Computed values

Compound; Symmetry; Case; Theory; Result; experiment
Y3B2; R-3m; -; r2SCAN+D3(BJ); "ρ_calc 4.176 g/cm3; average nearest-neighbour interatomic distance 2.572 Å; unit-cell parameter a 3.665 Å; cell length c 29.57 Å; ⟨dNN⟩ (B site, 6-fold coordination) 2.629 Å"; -
GePbSiSn; I2_12_12_1; -; r²SCAN; "ρ_calc 6.106 g/cm3; average nearest-neighbour interatomic distance 2.566 Å; unit-cell parameter a 6.163 Å; lattice parameter b 6.167 Å; cell length c 12.21 Å; mean nearest-neighbour (NN) distance of tin for a coordination number of 4 2.732 Å"; -
SbSe3Tl3; R3m; -; PBEsol; "ρ_calc 7.943 g/cm3; average nearest-neighbour interatomic distance 2.815 Å; unit-cell parameter a 9.652 Å; cell length c 7.554 Å; ⟨dNN⟩ (Sb site, 3-fold coordination) 2.597 Å"; -
CTaTi; I4_1md; -; r²SCAN; "ρ_calc 9.915 g/cm3; average nearest-neighbour interatomic distance 2.130 Å; unit-cell parameter a 6.086 Å; cell length c 8.712 Å; ⟨dNN⟩ (Ta site, 3-fold coordination) 2.181 Å"; -
Ba10EuLa; I4/mmm; -; PBEsol; "ρ_calc 4.300 g/cm3; average nearest-neighbour interatomic distance 4.071 Å; unit-cell parameter a 6.620 Å; cell length c 29.33 Å; ⟨dNN⟩ (Eu site, 8-fold coordination) 3.951 Å"; -
CGa2Re2Y; P4/mmm; -; r²SCAN; "ρ_calc 10.82 g/cm3; average nearest-neighbour interatomic distance 2.287 Å; unit-cell parameter a 4.131 Å; cell length c 5.511 Å; ⟨dNN⟩ (Re site, 2-fold coordination) 2.065 Å"; -
Pb3Sn3Se2S4; P1; -; r2SCAN+rVV10; "ρ_calc 6.447 g/cm3; average nearest-neighbour interatomic distance 2.778 Å; unit-cell parameter a 7.059 Å; lattice parameter b 7.060 Å; cell length c 7.902 Å; mean nearest-neighbour (NN) distance of selenium for a coordination number of 3 2.877 Å"; -
Mo2Nb3Rh; P4/mmm; -; r²SCAN; "ρ_calc 9.630 g/cm3; average nearest-neighbour interatomic distance 2.757 Å; unit-cell parameter a 3.219 Å; cell length c 9.547 Å; ⟨dNN⟩ (Nb site, 14-fold coordination) 2.961 Å"; -
Sr2Mg2Pt2Si3Ge; C2; -; r²SCAN; "ρ_calc 6.506 g/cm3; average nearest-neighbour interatomic distance 2.639 Å; unit-cell parameter a 6.018 Å; lattice parameter b 10.86 Å; cell length c 6.025 Å; cell angle beta (conventional cell) 91.20 degrees"; -
BaBiLuO6Sr; F-43m; -; r²SCAN; "ρ_calc 7.694 g/cm3; average nearest-neighbour interatomic distance 2.271 Å; unit-cell parameter a 8.474 Å; mean nearest-neighbour (NN) distance of barium for a coordination number of 12 2.996 Å; mean nearest-neighbour (NN) distance of strontium for a coordination number of 12 2.996 Å"; -
BaPtGa; P63/mmc; -; r²SCAN; "ρ_calc 8.318 g/cm3; average nearest-neighbour interatomic distance 2.849 Å; unit-cell parameter a 4.369 Å; cell length c 9.711 Å; ⟨dNN⟩ (Ba site, 12-fold coordination) 3.501 Å"; -
HgI4InSnTl; Cm; -; r²SCAN; "ρ_calc 6.055 g/cm3; average nearest-neighbour interatomic distance 3.247 Å; unit-cell parameter a 14.44 Å; lattice parameter b 4.693 Å; cell length c 10.09 Å; cell angle beta (conventional cell) 113.1 degrees"; -
Co3PtSr2; R-3m; -; r²SCAN; "ρ_calc 8.255 g/cm3; average nearest-neighbour interatomic distance 2.774 Å; unit-cell parameter a 5.161 Å; cell length c 14.31 Å; ⟨dNN⟩ (Co site, 6-fold coordination) 2.658 Å"; -
CsCl-type AlIr; -; ε_[001] = -1.5%, uniaxial; r²SCAN; "ρ_calc 13.66 g/cm3; average nearest-neighbour interatomic distance 2.587 Å; shortest center-to-vertex distance in the Ir coordination polyhedron 2.587 Å; d_max from Ir to its first coordination shell 2.587 Å; mean lateral strain ε_lat 0.453 %"; unstrained AlIr (Pm-3m): density 13.709 g/cm³ (X-ray)
BeHg2ZnS4; P3m1; -; r²SCAN; "ρ_calc 5.911 g/cm3; average nearest-neighbour interatomic distance 2.310 Å; unit-cell parameter a 3.856 Å; cell length c 13.18 Å; ⟨dNN⟩ (Be site, 4-fold coordination) 2.252 Å"; -
InNiPtSc; I-4m2; -; r²SCAN; "ρ_calc 10.46 g/cm3; average nearest-neighbour interatomic distance 2.773 Å; mean nearest-neighbour (NN) distance of indium for a coordination number of 12 2.916 Å"; -